Computed values

zinc-blende ZnS (F-43m), +0.8% biaxial strain in the (001) plane; r²SCAN+D3(BJ); hole mass (harmonic mean over directions): 0.399 m_e; energy relative to the unstrained cell: 0.585 meV/atom; mean in-plane stress, positive in tension: 0.699 GPa; vs observed: unstrained ZnS (zincblende, F-43m): hole mass = 0.59 m_e (300 K)